| formula | space group | case | method | result |
|---|---|---|---|---|
| C₇HfNb₂Ta₄ | P1̄, #2 | neutral Hᵢ, 28-atom simulation cell | PBEsol | density of electronic states g(E) within roughly 0.4 eV on either side of the Fermi level 0.282 states/eV per atom |
| SeTeZr | P2₁/m, #11 | - | r2SCAN+D3(BJ) | lattice constant a 6.590 angstrom; lattice parameter b 3.891 angstrom; c-axis length 6.734 angstrom; crystal density 5.731 g cm⁻³; mean distance to the closest neighbouring atom 2.751 angstrom; angle β between the conventional lattice vectors a and c 91.76 degrees |